Simulation summary

According to RPBE//r2SCAN+rVV10, the reaction H* + H* → H2(g) (recombinative desorption) at two neighbouring top atoms (N-H and N-H) on H/InN(000-1) (75% H coverage of the top-layer atoms, lateral cell area 1.30 nm²) (remark: not checked against measurements) has a reaction energy to the separated products of 4.49 eV.
According to DFT-HSE06, Ir substituting for Al in aluminum nitride (AlN) (charge -2, spin 1, about C3v symmetry, nucleus: Al with 4 N at 1.87 to 1.90 Å, 5.16 Å from the atom with the most spin, mean of 6 alike) (remark: the isotropic part lacks core polarization) has a principal ²⁷Al hyperfine coupling of smallest magnitude of 1.05 MHz, a principal ²⁷Al hyperfine coupling of second-largest magnitude of 1.10 MHz and a largest-magnitude principal value of the ²⁷Al hyperfine tensor of 1.78 MHz.
According to G0W0@ωB97X-D3(BJ)//ωB97X-D3(BJ), gaseous Zr(SMe)4 (name: tetrakis(methanethiolato)zirconium) (remark: not checked against measurements) has a binding energy of occupied level 1, counted from the highest, with levels of like energy grouped of 8.9 eV, a binding energy of occupied level 2, counted from the highest, with levels of like energy grouped of 9.4 eV, a binding energy of occupied level 3, counted from the highest, with levels of like energy grouped of 10.1 eV, a binding energy of occupied level 4, counted from the highest, with levels of like energy grouped of 10.4 eV, a binding energy of occupied level 5, counted from the highest, with levels of like energy grouped of 12.6 eV and a binding energy of occupied level 6, counted from the highest, with levels of like energy grouped of 15.1 eV.
According to r2SCAN-D4/SMD//B3LYP-D4, the aqueous cleavage of the Si-O bond of Si(OH)3-OC(O)CH3 (a cluster model of deposited SiO2) by HF2⁻ (3 further explicit waters, etchant at 1 mol/L, associative path) (remark: this method missed its lab check; the change with temperature is unreliable) has a log₁₀(k_TST/s⁻¹) per bond (80 °C, [etchant] = 1 M) of 8.4.
According to DD-r2SCAN, F substituting for O complexed with Ca substituting for Al in alpha-alumina (R-3c) (lowest-energy configuration for each charge state) (remark: not checked against measurements) has a lowest principal value of the defect elastic dipole, q = -2, Fermi energy at the valence-band maximum (expansion positive) of 10.0 eV, a middle eigenvalue of the elastic dipole tensor, charge state -2, EF at the valence band maximum (positive for lattice expansion) of 38.8 eV and an elastic dipole tensor, max. principal value (q = -2, EF at VBM, > 0 for expansion) of 44.3 eV.
According to transition-state theory on HSE06-D3(BJ)//r2SCAN+rVV10 with a ωB97M-V cluster correction, the etch step (*Ge)2(*GeH)Ge(OH) + H2O(g) + NH3(g) → (*Ge)(*GeH)Ge(OH)2 + *GeH + NH3(g) (H2O breaking the Ge-Ge back bond, with NH3 as the proton's relay) on germanium (100) surface in the 2×1 reconstruction with one hydrogen atom at each end of every dimer (1.28 nm² surface cell) (remark: r2SCAN+rVV10 missed its lab check on barriers; a barrierless path may exist) has a decadic logarithm of the barrier-crossing rate constant in s⁻¹ from the adsorbed state at 25 °C of -20.4, a decadic logarithm of the barrier-crossing rate constant in s⁻¹ from the adsorbed state at 250 °C of -7.0 and a decadic logarithm of the barrier-crossing rate constant in s⁻¹ from the adsorbed state at 600 °C of 0.2.
According to DFT-HSE06, Sc substituting for Zr complexed with La substituting for Zr in monoclinic zirconia (P2_1/c) (charge -1, spin 1/2, about C1 symmetry, nucleus: O with 3 Zr at 2.05 to 2.15 Å, 4.91 Å from the atom with the most spin) (remark: this charge is never the stable one) has a ¹⁷O HFC principal value Aii (lowest in magnitude) of -0.18 MHz, a ¹⁷O principal hyperfine coupling constant (middle by magnitude) of -0.29 MHz, a largest-magnitude principal value of the ¹⁷O hyperfine tensor of -8.31 MHz and a core-polarization contribution to the ¹⁷O isotropic hyperfine coupling constant of 2.11 MHz.
According to r2SCAN ΔSCF on HSE06 geometries, an O atom (bonded to 4 Al at 1.84 to 1.90 Å; 4.4 Å from the defect's centre; 3.5 Å into the amorphous Al2O3 from the interface) at an O vacancy (charge +2; 5.1 Å into the amorphous Al2O3 from the interface) in a stack of a-HfO2/a-Al2O3 stack (remark: atoms' shifts narrowly missed their lab check; one small model of the interface; includes a wider rearrangement of the stack) has a XPS binding-energy shift of O 1s from the same atom's defect-free value of 2.10 eV.